Computed values

r²SCAN predicts that the (112) surface of RhPtGe (Pnma) has a γ_surf of 1.49 J/m2.
r²SCAN+rVV10 gives the (001) surface of Ca2LaSiN (P4/mmm) a γ_surf of 1.07 J/m2.
GGA-PBE gives a (211) slab of PtPdSr₂ (Fm-3m, cubic) a γ_surf of 0.66 J/m2.
r²SCAN predicts that a (001) slab of Pd₉P (Cm, monoclinic) has a γ_surf of 1.39 J/m2.
r²SCAN+D4 predicts that a (0001) slab of MoBS₃ (P-3m1, trigonal) (another termination) has a γ_surf of 0.14 J/m2.
r²SCAN predicts that a (11-20) slab of Chevrel-phase lead molybdenum sulfide has a γ_surf of 0.50 J/m2.
r²SCAN predicts that the (11-20) surface of La3Mg3Ni2Au (P-62m) (no spin) has a γ_surf of 0.89 J/m2.
r²SCAN+rVV10 gives a (10-17) slab of InBaSiH (R-3m, rhombohedral) a γ_surf of 0.57 J/m2.
r²SCAN+rVV10 gives a (111) slab of half-Heusler yttrium platinum bismuthide a γ_surf of 1.51 J/m2.
GGA-PBE predicts that a (011) slab of ZrPS (Immm, orthorhombic) has a γ_surf of 0.60 J/m2.
r²SCAN predicts that a (001) slab of Ir₂PaBa (Pmmn, orthorhombic) has a γ_surf of 0.19 J/m2.
r²SCAN predicts that a (100) slab of A15 SnMo₃ (another termination) has a γ_surf of 2.31 J/m2.
r²SCAN+rVV10 gives a (110) slab of Ca₄NaHO₄ (I4/m, tetragonal) a γ_surf of 0.97 J/m2.
r²SCAN predicts that a (103) slab of Rh₂LaGe₂ (I4/mmm, tetragonal) has a γ_surf of 1.17 J/m2.
r²SCAN+rVV10 gives a (11-20) slab of AlBaSiH (P3m1, trigonal) a γ_surf of 1.01 J/m2.
r²SCAN gives a (112) slab of Pt₂AcSi₂ (P4/nmm, tetragonal) a γ_surf of 1.14 J/m2.
r²SCAN predicts that the (0001) surface of Pt5Ga (P63/mcm) has a γ_surf of 1.50 J/m2.
GGA-PBE predicts that a (201) slab of L10 ZnNi (spin-unpolarized) has a γ_surf of 1.65 J/m2.
GGA-PBE gives a (110) slab of B2 AgY a γ_surf of 0.98 J/m2.
r²SCAN gives a (100) slab of AuMgAs (F-43m, cubic) (another termination) a γ_surf of 0.84 J/m2.
r²SCAN predicts that a (001) slab of RuLaSb (P4/nmm, tetragonal) has a γ_surf of 0.40 J/m2.
r²SCAN predicts that the (311) surface of CuSe (F-43m) has a γ_surf of 0.47 J/m2.
r²SCAN+rVV10 gives the (10-11) surface of Pt2B (P63/mmc) a γ_surf of 1.64 J/m2.
r²SCAN predicts that the (110) surface of Ce2NiCu (Fm-3m) has a γ_surf of 0.65 J/m2.